Crystal; Space group; Case; Functional; Result
rhombohedral AlRu4NbTi2; #166; +0.8% (11-20) biaxial strain; PBE; "density of electronic states g(E) within roughly 0.2 eV on either side of the Fermi level 0.177 states/eV per atom; elastic strain energy 1.841 meV/atom; mean in-plane normal stress in the tension-positive convention 2.944 GPa"
monoclinic AlGa3In2P6; #8; -; PBEsol; volume 21.8 Å³ per atom
monoclinic CoSb2; P21/c; +1% biaxial strain in the (001) plane; PET-OMat-S (machine-learned potential); volume 20.7 Å³ per atom
trigonal BiGe2InTe5; #156; -; LDA; volume 28.0 Å³ per atom